{"formula": "decomposition of surface-bound CH3 to CH2* and H* on Ru/Si-terminated CsCl-type RuSi (110)", "xc": "optB88-vdW//rev-vdW-DF2", "remark": "not checked against measurements", "ΔE of reaction with adsorbates at infinite separation [eV]": 0.51}
{"formula": "wurtzite aluminium nitride", "case": "Au_Al, in the q = -2 charge state", "xc": "r2SCAN", "remark": "rough, as an atom is too loosely held to be harmonic", "smallest eigenvalue of the on-site force-constant matrix of Au [eV/Å²]": 3.5, "on-site IFC of Au (intermediate axis) [eV/Å²]": 3.5, "Au self-force constant along the stiffest principal axis [eV/Å²]": 8.3}
{"formula": "the gas-phase ion-pair formation e⁻ + AsH2(OiPr) → AsH(OiPr)⁺ + H⁻ + e⁻", "xc": "PBE0-D3(BJ)//ωB97X-D3(BJ)", "remark": "not checked against measurements", "Eth (thermochemical, 0 K) [eV]": 9.97}
{"formula": "P–La pair (neutral atoms, isolated)", "case": "lowest electronic state found, classical scattering, repulsive part of the potential, vs. center-of-mass energy", "xc": "scalar-relativistic LDA", "remark": "not checked against measurements", "transport cross-section σtr at E = 100 eV [Å²]": 4.51, "transport cross-section σtr at E = 300 eV [Å²]": 2.67, "transport cross-section σtr at E = 1000 eV [Å²]": 1.31, "transport cross-section σtr at E = 3000 eV [Å²]": 0.629}
{"formula": "InGaZnO4 in a low-density amorphous state at 5.53 g/cm³", "case": "Ga atom (bonded to 4 O at 1.82 to 1.89 Å), sample 5, generated by quenching, no defect introduced", "xc": "HSE06 on r2SCAN geometries", "remark": "such values missed their lab check; a learned potential made the glass", "gallium-71 quadrupolar coupling C_Q [MHz]": 15.3}
{"formula": "layered hexagonal phase of GaN containing beryllium at 16.7% and tin at 16.7% of the cation sites, constrained to stay flat", "case": "fully relaxed Ga32Be8Sn8N48 supercell, one special quasi-random structure", "xc": "r2SCAN+rVV10", "effective number of nearest neighbors of N": 3.2, "average bond length of N [Å]": 1.895}
{"formula": "amorphous Ga2O3", "case": "Ga atom (neighbours O at 1.89, 1.90, 1.98, 2.02, 2.08 and 2.11 Å; nearest metal Ga at 2.94 Å; 4.27 Å from the defect) at an O vacancy (charge +1; the missing O was bonded to 4 Ga; nearest metals Ga at 1.7 Å, Ga at 2.1 Å, Ga at 2.2 Å, Ga at 2.3 Å and Ga at 3.3 Å)", "xc": "LAK on r2SCAN geometries", "remark": "not checked against measurements; a learned potential made the glass; the isotropic part lacks core polarization; this form is never the stable one in HSE06", "isotropic component of the ⁶⁹Ga hyperfine coupling tensor [MHz]": 57.8, "⁶⁹Ga hyperfine tensor eigenvalue closest to zero [MHz]": 54.5, "⁶⁹Ga hyperfine principal value (intermediate in magnitude) [MHz]": 54.8, "⁶⁹Ga hyperfine principal value (largest in magnitude) [MHz]": 64.0}
{"formula": "amorphous HfO2 with 6.7 OH groups/nm²", "case": "O atom (bonded to C and Si; O-C 1.41 Å, O-Si 1.68 Å) of intact adsorbed Si(OEt)4, adsorption density 0.84 nm⁻²", "xc": "r2SCAN ΔSCF on r2SCAN+rVV10 geometries", "remark": "not checked against measurements; one small patch, and a learned potential made the glass; a bond of the surface opens", "O 1s CLS (ref. O bonded to C and Si in Si(OEt)4 gas) [eV]": -1.12, "initial-state part of the O 1s shift (relative to O bonded to C and Si in gaseous Si(OEt)4) [eV]": -0.18, "final-state (screening) part of the O 1s shift (relative to O bonded to C and Si in gaseous Si(OEt)4) [eV]": -0.94}
{"formula": "silicon monovacancy near the interface of SiO2 with the (110) face of silicon", "case": "1.0 Å from interface 1 into the Si, bonds to 1 O and 3 Si", "xc": "HSE06", "remark": "one site in one model; includes a wider rearrangement of the stack; this method missed its lab check", "effective Hubbard correlation energy U of the defect at charge 0 [eV]": 1.01, "effective Hubbard correlation energy U of the defect at charge -1 [eV]": 0.41}
{"formula": "amorphous In-Ga-Zn oxide (In:Ga:Zn = 1:3:2)", "case": "O atom (of those within 4 Å) whose 1s level changes most at an O vacancy holding two H (charge 0)", "xc": "LAK ΔSCF on r2SCAN geometries", "remark": "not checked against measurements; a learned potential made the glass; some sites aren't minima in HSE06; some sites include a lasting rearrangement of the glass", "avg. ΔBE(O 1s) (6 sites, vs. mean O BE of the defect-free film) [eV]": -0.17, "O 1s core-level shift (CLS) from the mean O 1s BE of the defect-free film, minimum across 6 sites [eV]": -0.44, "highest of 6 site-resolved oxygen 1s binding-energy shifts, with the oxygen mean in the defect-free film taken as zero [eV]": 0.42, "O 1s binding energy shift scatter (1σ, 6 sites) [eV]": 0.31}
{"formula": "electron-induced heterolytic dissociation HfF4(AsH3) → HfF4⁻ + AsH3⁺ in the gas phase", "xc": "r2SCAN-D4//ωB97X-D3(BJ)", "remark": "not checked against measurements", "Eth (thermochemical, 0 K) [eV]": 9.59}
{"formula": "C40 niobium digermanide", "case": "structure optimized with r2SCAN", "xc": "LAK", "specific Sharvin conductance, (0001) plane [×10¹⁵ S/m²]": 0.390, "specific Sharvin conductance, (10-10) plane [×10¹⁵ S/m²]": 0.392, "specific Sharvin conductance, (11-20) plane [×10¹⁵ S/m²]": 0.404, "specific Sharvin conductance, (10-11) plane [×10¹⁵ S/m²]": 0.416}
{"formula": "3-monolayer-thick MoS2 film stacked as AbA CaC AbA", "case": "planes listed from the bottom, A/B/C for anions, doped via symmetric top and back gates, Fermi-Dirac smearing of 300 K, atomic coordinates frozen", "xc": "r2SCAN+rVV10", "remark": "not checked against measurements", "carrier density in layer 1 from the bottom normalized to the total of 1×10¹³ electrons/cm²": 0.27, "carrier density in layer 2 from the bottom normalized to the total of 1×10¹³ electrons/cm²": 0.45, "carrier density in layer 3 from the bottom normalized to the total of 1×10¹³ electrons/cm²": 0.27, "carrier density in layer 1 from the bottom normalized to the total of 3×10¹³ electrons/cm²": 0.36, "carrier density in layer 2 from the bottom normalized to the total of 3×10¹³ electrons/cm²": 0.28, "carrier density in layer 3 from the bottom normalized to the total of 3×10¹³ electrons/cm²": 0.36}
{"formula": "amorphous InGaZnO_x (In/Ga/Zn molar ratio 2/1/1)", "case": "O atom (neighbours Zn at 1.99 Å (which has 4 O), In at 2.08 Å (5 O), In at 2.08 Å (5 O); 2.75 Å from the defect) at an O vacancy (charge 0; the missing O was bonded to 1 In and 2 Ga; nearest metals Ga at 1.6 Å, Ga at 1.6 Å, In at 2.1 Å, Zn at 3.2 Å and In at 3.2 Å)", "xc": "HSE06 on r2SCAN geometries", "remark": "such values missed their lab check; a learned potential made the glass; the sign means little, as η is near 1", "¹⁷O NMR quadrupolar coupling parameter C_Q [MHz]": -3.80, "quadrupole asymmetry parameter η": 0.96}
{"formula": "H/Ge(111)", "case": "band of the scissor of AsH2 bonded to Ge (one mode per cell) at the reacting site after the step AsH3(g) + H* → AsH2* + H2(g) (at a surface Ge atom), cell area 1.2 nm²", "xc": "r2SCAN+rVV10", "remark": "the product may have lower forms", "vibrational frequency in the harmonic approximation [cm⁻¹]": 972, "harmonic band position after H → D exchange [cm⁻¹]": 692}
{"formula": "gaseous HfF4(NHMe2)", "case": "name: (dimethylamine)tetrafluorohafnium", "xc": "ωB97X-D3(BJ)", "ZPE [eV]": 2.834}